Simulation summary

## anatase TiO2:Si (I41/amd) with Si_Ti on 6.25% of Ti sites, 1.8×10²¹ cm⁻³, periodic array of neutral dopants, at the undoped r2SCAN lattice, no spin-orbit coupling
HSE06 on r2SCAN geometries results
remark: not checked against measurements
number of free carriers per dopant in the host's bands: 0.00
calculated band gap of the undoped host: 3.605 eV

## gas-phase DEA pathway of Cr(CO)4(PF3) with Cr(CO)3(PF3)⁻ as the ionic fragment and CO as the neutral fragment
ωB97M-V//ωB97X-D3(BJ) results
remark: not checked against measurements
thermochemical threshold energy at 0 K: -0.22 eV

## ferroelectric t-PbZr0.5Ti0.5O3(001) (P4mm) between (001)-oriented palladium plates with no voltage across them, 16 cation planes thick, ending in (Zr,Ti)O2 below and PbO above, ordered alloy, fcc Pd strained to fit the film, single domain, polarized away from the top interface
r2SCAN+rVV10 results
remark: not checked against measurements; an interface reacted
out-of-plane electric field in the film (negative if it opposes the polarization): -3.8 MV/cm

## normal Si–O bond near the SiO2/SiC interface on the polar faces of the 4H polytype, in interface model 4, 1.4 Å into the amorphous SiO2 from interface 1, the Si face, (0001), of 4H-SiC against SiO2, total charge 0, reaction: Si-O + H2 → Si-H + H-O
r2SCAN + harmonic transition-state theory results
remark: one path at one site in one model; only H's modes are counted; no tunnelling; not checked against measurements
kinetic isotope effect on the forward rate, hydrogen over deuterium (at 125 °C): 1.3
kinetic isotope effect on the forward rate, hydrogen over deuterium (at 400 °C): 1.6
kinetic isotope effect on the reverse rate, hydrogen over deuterium (at 125 °C): 3.6
kinetic isotope effect on the reverse rate, hydrogen over deuterium (at 400 °C): 2.4